Simulation summary

| Formula | Symmetry | System | Method | Remark | Cell volume per atom [Å3/atom] |
|---|---|---|---|---|---|
| monoclinic Ag₂Sb | C2/c, No. 15 | - | SevenNet-l3i5 (machine-learned potential) | doubtful: it relaxed to a cell whose proportions differ from the given one's by over 8% | 21.1 |
| triclinic Hf₂ZrTaSe₂Te₆ | P1, No. 1 | - | HSE06+D3(BJ) | - | 25.9 |
| Ga4Te2SeS | R3m | - | vdW-DF-C09 | - | 26.7 |
| rhombohedral AgCuF₆ | R3̄, No. 148 | biaxially strained by -1.2% in the (112̄0) plane | PBEsol | - | 13.2 |